First-principles data

Hg3Au2Ir3Te6 (Cmcm, #63) was studied in r2SCAN meta-GGA, where its density equals 11.09 g/cm³, its energy above competing phases equals 47 meV/atom, its cohesive energy equals 3.27 eV/atom and its states at Fermi level equals 0.32 per eV per atom.
Nb2AuN (Cmcm, #63) was studied in r2SCAN meta-GGA, where its formation energy equals -0.74 eV per atom.